Calculated properties

trigonal TaSi3C4 (space group P3m1), uniaxially strained by +1.5% along [11-20]
functional: WC
electronic density of states near the Fermi level (within about 0.4 eV): 0.155 states/eV per atom

tetragonal CdZnS2 (space group P-4m2), under an applied pressure of 3 GPa
functional: HSEsol
theoretical smallest direct gap: 2.589 eV